First-principles data

Task: estimate the RPBE on r2SCAN geometries result for La on Ta's site in amorphous Ta50N32O18 (mean over sites) (remark: not checked against measurements; a learned potential made the glass; some hops differ from the host atom's; only 2 sites gave a value; sites were chosen for an easy hop of the host's atom).
Answer: defect-pair binding energy with a neighbouring V_Ta (positive: attractive, negative: repulsive) 1.26 eV and ΔQ relative to Ta self-diffusion (ΔE$_{m}$ − E$_{b}$, vacancy mechanism, E$_{b}$ > 0 for attraction) -2.40 eV

Q: What does r2SCAN meta-GGA give for Mo-doped In$_{2}$O$_{3}$ (Ia-3, 4.8×10²⁰ cm⁻³, 1.56% of In sites substituted) (ordered neutral dopants, site CN = 6 (O neighbors), undoped-host lattice (r2SCAN), site sym. -3, w/o SOC) (remark: the same calculation in HSE06 missed its lab check; another form is close in energy, and other methods may prefer it; dopant states pin the Fermi level, so the carrier count is an estimate)?
A: The Burstein–Moss shift ΔE$_{BM}$ (undoped host, rigid bands, same electron concentration) is 0.479 eV, the electron effective mass from the plasma frequency (undoped host, rigid bands, same n) is 0.273 m₀ and the unscreened plasma frequency ħω_p (rigid-band model of the undoped host, same electron density) is 0.932 eV.

Task: estimate the rev-vdW-DF2 result for the cyclo-CH$_{2}$CH$_{2}$CH$_{2}$CH$_{2}$CH adsorption structure on RuAl(110) with Al/Ru surface termination.
Answer: shortest interfacial C–Ru bond, adsorbate C to surface Ru 2.23 Å, shortest interfacial H–Ru bond, adsorbate H to surface Ru 1.80 Å, r$_{max}$(C–H), adsorbate-internal bonds 1.23 Å and longest C–C bond in the adsorbed species 1.55 Å

Task: estimate the rev-vdW-DF2//r2SCAN+rVV10 result for the etch step (*Si)2SiBr2 + Cl(g) → (*Si)SiBr2Cl + *Si• (Cl• breaking the Si-Si back bond; once the site has reacted with 1 Br2) on silicon (100)-(2×1) with a single bromine on each dimer atom (A = 1.18 nm² per surface cell) (remark: not checked against measurements; includes the strain of a crowded layer; one ligand starts as a bridge to another atom; other bonds change too; without the halogen atom's spin-orbit coupling).
Answer: reaction energy relative to the separated reactants -2.04 eV

Task: estimate the transition-state theory with Eckart tunneling on r2SCAN-D4//ωB97X-D3(BJ) result for the gas-phase reaction Rh[MeC(NMe)2](CO)$_{2}$ + Cl → Rh(CH$_{3}$NC(CH$_{2}$)NCH$_{3}$)(CO)$_{2}$ + HCl (Me-amd: N,N'-dimethylacetamidinate) (remark: not checked against measurements; overstated, as the saddle lies below the reactants; the pair may be trapped as a complex).
Answer: log10(k$_{∞}$/cm³ molecule⁻¹ s⁻¹) at 100 °C -9.4, log10(k$_{∞}$/cm³ molecule⁻¹ s⁻¹) at 200 °C -9.4, log10(k$_{∞}$/cm³ molecule⁻¹ s⁻¹) at 300 °C -9.3 and log10(k$_{∞}$/cm³ molecule⁻¹ s⁻¹) at 400 °C -9.3

Q: What does r2SCAN meta-GGA give for an In atom (bonded to 6 O; 3.92 Å from the defect) at interstitial H (charge -1; as H on metal; nearest metals In at 1.9 Å, In at 2.0 Å, In at 2.6 Å, In at 3.2 Å and In at 3.5 Å) in amorphous In-Zn oxide (In:Zn = 1:1) (remark: not checked against measurements; a learned potential made the glass; usually not the lowest form at this charge; without the cell's charged background, about 0.2 eV higher per unit of positive charge; with the core hole its sign may differ)?
A: The initial-state In 1s core-level binding energy shift relative to the In average in the defect-free film is -0.10 eV and the change in the atom's initial-state In 1s binding energy on introducing the defect is -0.06 eV.

Q: What does RPBE//r2SCAN+rVV10 give for the reaction O-ZnCl* + H2O → O-Zn(OH)* + HCl (co-reactant's ligand exchange; following O-H* + ZnCl2 → O-ZnCl* + HCl; the grafted Zn is bonded to one O and one OH of the surface) on hydroxylated (110) face of rutile SnO$_{2}$ with 4.7 terminal OH and 4.7 bridging OH per nm² (lateral cell area of 1.29 nm²) (remark: r2SCAN+rVV10 missed its lab check on barriers; a lower path may exist; no saddle was found; other bonds change too; sensitive to the slab's thickness)?
A: The barrier height referenced to the adsorbed state is 1.51 eV.

Q: What does a collision-limit estimate on ωB97M(2)//PBE0-D3(BJ) give for the gas-phase reaction Ga(SiH3)3 → Ga(SiH3)2 + SiH3 (remark: not checked against measurements)?
A: The log10 of an upper bound on the high-pressure rate constant in s⁻¹ at 200 °C is -12.3, the log10 of an upper bound on the high-pressure rate constant in s⁻¹ at 300 °C is -6.9 and the log10 of an upper bound on the high-pressure rate constant in s⁻¹ at 400 °C is -3.1.